Simulation summary

With MS-B86bl, we obtain for a neutral Sc-on-Te antisite (site 2 of 3) in Sc4SiTe3 in P2/c (32-atom cell) a DOS near E_F (about ±0.4 eV) of 0.563 states/eV per atom.
Calculations on Ag9Al2Sn in P4/mmm with r2SCAN meta-GGA yield a DOS near E_F (about ±0.4 eV) of 0.285 states/eV per atom.
With MS0, we obtain for delafossite CuFeO2 in R-3m a DOS near E_F (about ±0.4 eV) of 0.216 states/eV per atom, a spin polarisation near the Fermi level of -17.51 % and a largest local spin magnetic moment μ_spin of 4.131 Bohr magnetons. Experiment gives it an ordered moment of 4.4 μB (delafosite, for Fe).
With HSE06 hybrid DFT, we obtain for a Pb dopant on an Y site (Pb(Y)) in AlB2-type yttrium diboride in P6/mmm (on 1 of 8 sublattice sites) a DOS near E_F (about ±0.4 eV) of 0.259 states/eV per atom.
Calculations on MgNi2AuN in P4/mmm with HSE06 hybrid DFT yield a DOS near E_F (about ±0.4 eV) of 0.357 states/eV per atom, a Voigt–Reuss–Hill shear modulus of 63.66 GPa, an aggregate Young's modulus Y (VRH) of 168.7 GPa, an elastic stiffness c11 of 271.8 GPa, an elastic stiffness c12 of 140.9 GPa and an elastic stiffness c13 of 85.44 GPa.
Calculations on an Al dopant on an As site (Al(As)) in Cu3AsTe4 in Pmn21 (on 1 of 4 sublattice sites) with HSE06 hybrid DFT yield a DOS near E_F (about ±0.4 eV) of 0.253 states/eV per atom.
Calculations on HfTa3V4C8 in Pm with DFT (PBEsol) yield a DOS near E_F (about ±0.4 eV) of 0.418 states/eV per atom.
With DFT (PBEsol), we obtain for CaPt2GaSi in Cmme a DOS near E_F (about ±0.4 eV) of 0.521 states/eV per atom.
Calculations on a neutral vacancy on the In sublattice (V(In)) in Mg2InN in R-3m (supercell of 28 atoms) with HISS yield a DOS near E_F (about ±0.4 eV) of 0.200 states/eV per atom.
With HSE06 hybrid DFT, we obtain for Fe substituting for Ni in Ni2Zn3Ge in Fd-3m (1 in 8) a DOS near E_F (about ±0.4 eV) of 0.233 states/eV per atom, a spin polarisation near the Fermi level of -3.84 % and a largest local spin magnetic moment μ_spin of 2.799 Bohr magnetons.
Calculations on a neutral H interstitial (H(i)) in Na16Ba6N in Im-3m (supercell of 46 atoms) with r2SCAN meta-GGA yield a DOS near E_F (about ±0.4 eV) of 0.696 states/eV per atom.
With LDA+SOC, we obtain for Mg5HfAu6 in P-1 a DOS near E_F (about ±0.4 eV) of 0.371 states/eV per atom.
With DFT (PBEsol), we obtain for a Zn dopant on a Pd site (Zn(Pd)) in NbPd2 in Immm (on 1 of 18 sublattice sites) a DOS near E_F (about ±0.4 eV) of 0.606 states/eV per atom.
Calculations on Zn substituting for Al in CoNi3Al4 in Cmmm (12.5% Zn) with DFT-LDA yield a DOS near E_F (about ±0.4 eV) of 0.530 states/eV per atom, a total magnetic moment per cell of 0.001 Bohr magnetons, a largest local spin magnetic moment μ_spin of 0.000 Bohr magnetons and a spin polarisation near the Fermi level of -0.20 %.
Calculations on a Zr dopant on a Sc site (Zr(Sc)) in CaScZn4 in F-43m (on 1 of 4 sublattice sites) with rMS-RPBEl yield a DOS near E_F (about ±0.4 eV) of 0.570 states/eV per atom.
Calculations on r-TiAl2 with DFT-LDA yield a DOS near E_F (about ±0.4 eV) of 0.467 states/eV per atom.
With r2SCAN meta-GGA, we obtain for HfTi2VSe8 in P2/m a DOS near E_F (about ±0.4 eV) of 0.333 states/eV per atom, a spin polarisation near the Fermi level of 58.78 % and a largest local spin magnetic moment μ_spin of 1.478 Bohr magnetons.
With r2SCAN meta-GGA, we obtain for an Au dopant on a Pt site (Au(Pt)) in PtCu6 in R-3m (on 1 of 4 sublattice sites) a DOS near E_F (about ±0.4 eV) of 0.288 states/eV per atom.
With DFT (PBEsol), we obtain for a neutral vacancy on the Cu sublattice (V(Cu)) in YCu4Zn2 in I4/mmm (supercell of 28 atoms) a DOS near E_F (about ±0.4 eV) of 0.426 states/eV per atom.
Calculations on a Ga dopant on a Si site (Ga(Si)) (6-fold site) in Hf2Ni12Si7 in P-3 (on 1 of 14 sublattice sites) with DFT (PBEsol) (remark: doubtful: the average over energy may be far from the value at the Fermi level itself, and can even change the other way) yield a DOS near E_F (about ±0.4 eV) of 0.493 states/eV per atom.
Calculations on Rh2AuIn in P4/mmm with r2SCAN meta-GGA yield a DOS near E_F (about ±0.4 eV) of 0.828 states/eV per atom.
Calculations on CaPtSb in Pnma with optB86b-vdW yield a DOS near E_F (about ±0.4 eV) of 0.390 states/eV per atom.
With optB88-vdW, we obtain for a neutral La self-interstitial (La(i)) in La2TiIr4Ge3 in P-4m2 (supercell of 30 atoms) (remark: doubtful: the average over energy may be far from the value at the Fermi level itself, and can even change the other way) a DOS near E_F (about ±0.4 eV) of 0.590 states/eV per atom.
With r2SCAN meta-GGA, we obtain for Fe13Si2 in C2/m a DOS near E_F (about ±0.4 eV) of 0.558 states/eV per atom, a spin polarisation near the Fermi level of -31.76 % and a largest local spin magnetic moment μ_spin of 2.717 Bohr magnetons.
With SOGGA, we obtain for UScS3 in Cmcm a DOS near E_F (about ±0.4 eV) of 1.307 states/eV per atom, a spin polarisation near the Fermi level of 81.36 % and a largest local spin magnetic moment μ_spin of 2.235 Bohr magnetons.
With MN15-L, we obtain for a neutral vacancy on the Ag sublattice (V(Ag)) in Ba3MgAg2 in P4/mmm (supercell of 24 atoms) a DOS near E_F (about ±0.4 eV) of 1.045 states/eV per atom.
Calculations on Sn substituting for Cu (site 1 of 2) in Cu3AsS4 in I-42m (1 in 12) with DFT (PBEsol) yield a DOS near E_F (about ±0.4 eV) of 0.393 states/eV per atom.
Calculations on an Ag dopant on a Ti site (Ag(Ti)) in cubic titanium carbide (on 1 of 16 sublattice sites) with DFT (PBEsol) yield a DOS near E_F (about ±0.4 eV) of 0.208 states/eV per atom.
With mTASK, we obtain for Sc4CSeS in Imma a DOS near E_F (about ±0.4 eV) of 0.433 states/eV per atom.
Calculations on Ti2Rh in I4/mmm with DFT-LDA yield a DOS near E_F (about ±0.4 eV) of 0.670 states/eV per atom.
Calculations on a neutral Mo vacancy (site 1 of 3) in WMo5N6 in R32 (48-atom cell) with HISS yield a DOS near E_F (about ±0.4 eV) of 0.401 states/eV per atom.
Calculations on a Zn dopant on an In site (Zn(In)) in Ba2InGa3Ge4 in P-4m2 (on 1 of 4 sublattice sites) with SOGGA yield a DOS near E_F (about ±0.4 eV) of 0.349 states/eV per atom.